When monoclinic AlBeNaO₃ (Cc) is calculated with DFT (r2SCAN), the formation energy is -2.83 eV per atom. We ran hybrid DFT (HSE06) on trigonal CaCd₂P₂ (P-3m1) and found that its formation energy is -0.67 eV per atom. When monoclinic BKSe₃ (Cc) (no spin) is calculated with r2SCAN+rVV10, the rigidity modulus is 11.1 GPa and the Young's modulus E is 28.4 GPa. We ran hybrid DFT (HSE06) on cubic perovskite CsF₃Sr and found that its formation energy is -3.52 eV per atom. We ran DFT (r2SCAN) on orthorhombic CoGe₂Mn₂ (Pmma) and found that its density is 7.29 g/cc, its E_compound − E_competing phases is 34 meV/atom, its cohesive energy Ec is 3.96 eV per atom and its electronic DOS g(EF) is 0.42 per eV per atom. When trigonal CuMn₂O₆ (P-31m) is calculated with DFT (r2SCAN), the net spin moment is 0.33 Bohr magnetons per atom. When hexagonal PaRb₂Se₆Ta (P-6m2) is calculated with DFT (r2SCAN), the formation energy is -1.33 eV per atom. We ran DFT (r2SCAN) on hexagonal InLi₂Sc (P6₃/mmc) and found that its computed energy gap is 0.00 eV. When orthorhombic Ni₂RuSi₃Ta₃ (Amm2) is calculated with DFT (PBE), the average volume per atom is 14.1 A^3/atom. When tetragonal Cu₂Na₄Se₃ (I4/mmm) is calculated with hybrid DFT (HSE06), the net spin moment is 0.00 Bohr magnetons per atom. When rhombohedral Br₆MnMo (R-3) is calculated with r2SCAN+U+rVV10, the density is 4.91 g/cc, the E_compound − E_competing phases is 100 meV/atom and the electronic DOS g(EF) is 0.55 per eV per atom. When tetragonal ordered K₀.₅Li₁.₅Te (P4/nmm) is calculated with DFT (r2SCAN), the compression modulus is 24 GPa. When NiZr4S8 (F-43m) is calculated with DFT (r2SCAN) (remark: the magnetic order is undecided), the maximum on-site magnetic moment is 0.31 Bohr magnetons, the saturation magnetisation μ_0M_s is 0.01 T, the magnitude of the spin polarisation of the Fermi-level density of states is 62 % and the ferromagnetic stabilization energy relative to the lowest competing magnetic order is 3.8 meV per magnetic atom. When monoclinic NaNiO₂ (Cc) is calculated with r2SCAN+U, the formation energy is -1.32 eV per atom. When orthorhombic AlO₄P (Fddd) is calculated with DFT (r2SCAN), the density is 1.62 g/cc, the E_compound − E_competing phases is 21 meV/atom and the cohesive energy Ec is 5.90 eV per atom. Experiment gives AlO4P (berlinite, P3121) a density of 2.56 g/cm³. When CdTiO3 (P21/c) is calculated with DFT (r2SCAN), the net spin moment is 0.00 Bohr magnetons per atom.